First-principles data

We ran transition-state theory on rev-vdW-DF2//r2SCAN+rVV10 on H2O adsorbed on a full inhibitor layer of 1,2,4-triazole (bound by triazole + OH* → C2H2N3* + H2O; 3.4 per nm²) on amorphous SiO2 surface with an OH density of 4.1 nm⁻² (A = 1.45 nm², P = 10 Pa) (remark: r2SCAN+rVV10 missed its lab check on layers' densities and losses; one patch of a glass that a learned potential made; the slab has a lower form) and found that its base-10 logarithm of the equilibrium fractional coverage of the intact adsorbate at 250 °C, without reactions is -7.3.